Simulation summary

## zinc metagermanate [#38]
r2SCAN meta-GGA results
volume: 14 Å3/atom

## Ni3Nb5 [#123]
r2SCAN meta-GGA results
near-Fermi-level density of states (DOS, window half-width ≈ 0.2 eV): 0.826 states/eV per atom

## GaNi9Ge2 [#123]
r2SCAN meta-GGA results
lattice parameter a: 3.536 angstrom
cell parameter along the c axis: 10.61 angstrom
crystallographic density D_x: 9.301 g/cm³
nearest-neighbor distance averaged over all atoms: 2.491 angstrom

## HfSi4C5 [#160]
DFT (PBEsol) results
volume: 11 Å3/atom